Task: estimate the PET-MAD-S 1.6 (machine-learned potential) result for monoclinic Pb5GeTe6 (space group C2/m, monoclinic).
Answer: lowest ω_opt(Γ) (< 0 if imaginary) -64.43 1/cm

Task: estimate the rev-vdW-DF2 result for 2H-plumbous iodide.
Answer: lowest ω_opt(Γ) (< 0 if imaginary) 60.47 1/cm, orientation-averaged phonon thermal conductivity at room temperature 0.856 W m-1 K-1, lattice thermal conductivity κ_⊥ (normal to c) at room temperature 1.047 W m-1 K-1, lattice thermal conductivity in the c direction at room temperature 0.476 W m-1 K-1 and direction-averaged lattice contribution to the thermal conductivity at room temperature with every element isotopically pure 0.856 W m-1 K-1

Q: What does DFT-r2SCAN give for rhombohedral BaSrHf2O6 (space group R3, rhombohedral) ([0001]–[11-20] shear strain: +0.75%)?
A: The lowest ω_opt(Γ) (< 0 if imaginary) is 103.3 1/cm, the average high-frequency dielectric constant is 3.733 and the directionally averaged long-wavelength refractive index is 1.932.

Q: What does DFT-PBEsol give for AgHfZn4 (space group P6/mmm) (remark: doubtful: two programs disagree under PBEsol)?
A: The lowest ω_opt(Γ) (< 0 if imaginary) is 78.61 1/cm.

Q: What does MACE-MPA-0 (machine-learned potential) give for orthorhombic Pb3GeS4 (space group Amm2, orthorhombic)?
A: The lowest ω_opt(Γ) (< 0 if imaginary) is -106.1 1/cm.

Task: estimate the r2SCAN+D3(BJ) result for Sr2SCl2 (space group P-3m1) (remark: doubtful: it relaxed to a cell whose proportions differ from the given one's by over 8%).
Answer: lowest ω_opt(Γ) (< 0 if imaginary) 80.61 1/cm

Task: estimate the DFT-r2SCAN result for rhombohedral Na2CaGeCl6 (space group R3, rhombohedral) (biaxial ε_∥ = -0.75%, (0001) plane).
Answer: lowest ω_opt(Γ) (< 0 if imaginary) 78.11 1/cm, average high-frequency dielectric constant 3.116, directionally averaged long-wavelength refractive index 1.765 and refractive index difference n_e − n_o 0.011

Q: What does DFT-r2SCAN give for trigonal Ba3FeNb2O9 (space group P-3m1, trigonal)?
A: The lowest ω_opt(Γ) (< 0 if imaginary) is 81.83 1/cm.

Task: estimate the BEEF-vdW result for monoclinic CdZn3TeSe3 (space group Pm, monoclinic).
Answer: lowest ω_opt(Γ) (< 0 if imaginary) 41.70 1/cm

Q: What does PET-OMat-S (machine-learned potential) give for W2RuN (space group P-6m2)?
A: The lowest ω_opt(Γ) (< 0 if imaginary) is 96.18 1/cm.

Task: estimate the r2SCAN+D3(BJ) result for tetragonal Rb2RuO2Cl4 (space group I4/mmm, tetragonal) (at the lattice parameters of Cs2RuO2Cl4).
Answer: lowest ω_opt(Γ) (< 0 if imaginary) -124.2 1/cm, average high-frequency dielectric constant 2.705 and directionally averaged long-wavelength refractive index 1.645

Q: What does DFT-HSE06 give for cubic KNa2As (space group Fm-3m, cubic)?
A: The lowest ω_opt(Γ) (< 0 if imaginary) is 100.6 1/cm.

Task: estimate the rev-vdW-DF2 result for InGeAsS (space group P3m1).
Answer: lowest ω_opt(Γ) (< 0 if imaginary) 47.94 1/cm

Task: estimate the DFT-r2SCAN result for orthorhombic Al3BP3As (space group Pmm2, orthorhombic) (biaxial ε_∥ = -0.5%, (001) plane).
Answer: lowest ω_opt(Γ) (< 0 if imaginary) 98.78 1/cm, orientation-averaged phonon thermal conductivity at room temperature 35.73 W m-1 K-1 and direction-averaged lattice contribution to the thermal conductivity at room temperature with every element isotopically pure 35.85 W m-1 K-1

Q: What does DFT-PBEsol give for monoclinic GaAl3N4 (space group C2/m, monoclinic) (under an applied pressure of 8 GPa)?
A: The lowest ω_opt(Γ) (< 0 if imaginary) is 204.7 1/cm, the orientation-averaged phonon thermal conductivity at room temperature is 32.21 W m-1 K-1 and the direction-averaged lattice contribution to the thermal conductivity at room temperature with every element isotopically pure is 32.49 W m-1 K-1.

Q: What does DFT-r2SCAN give for tetragonal BaPdGe3 (space group I4mm, tetragonal) (-1% strain applied along the [110] axis)?
A: The lowest ω_opt(Γ) (< 0 if imaginary) is 98.67 1/cm.

Q: What does DFT-HSE06 give for monoclinic Sr2SnF8 (space group C2/m, monoclinic)?
A: The lowest ω_opt(Γ) (< 0 if imaginary) is 91.34 1/cm.

Task: estimate the DFT-PBEsol result for tetragonal AuGaI4 (space group I-4, tetragonal).
Answer: lowest ω_opt(Γ) (< 0 if imaginary) 21.71 1/cm

Q: What does DFT-r2SCAN give for tetragonal sodium aluminum iodide (space group I-4, tetragonal) (at the lattice parameters of CuAlI4)?
A: The lowest ω_opt(Γ) (< 0 if imaginary) is 30.28 1/cm, the average high-frequency dielectric constant is 3.486, the directionally averaged long-wavelength refractive index is 1.867 and the refractive index difference n_e − n_o is -0.003.

Q: What does MACE-MPA-0 (machine-learned potential) give for hexagonal Ti2Te (space group P63/mmc, hexagonal)?
A: The lowest ω_opt(Γ) (< 0 if imaginary) is 65.07 1/cm.

Q: What does DFT-r2SCAN give for HgZn3Se3Te (space group Pmm2)?
A: The lowest ω_opt(Γ) (< 0 if imaginary) is 26.90 1/cm.

Q: What does DFT-PBEsol give for hexagonal Y3IrPd2Al3 (space group P-62m, hexagonal)?
A: The lowest ω_opt(Γ) (< 0 if imaginary) is 89.24 1/cm, the phonon-limited in-plane resistivity ρ_ab at room temperature is 60.64 μΩ·cm, the e-ph resistivity at room temperature (I ∥ c) is 22.19 μΩ·cm, the electron-phonon coupling parameter is 0.365 and the mean free path l_e of conduction electrons at room temperature is 4.822 nm.

Q: What does DFT-HSE06 give for La2ZnIn (space group Pmm2)?
A: The lowest ω_opt(Γ) (< 0 if imaginary) is 24.05 1/cm.

Task: estimate the DFT-r2SCAN result for rhombohedral palladium monotelluride (space group R3m, rhombohedral).
Answer: lowest ω_opt(Γ) (< 0 if imaginary) 79.77 1/cm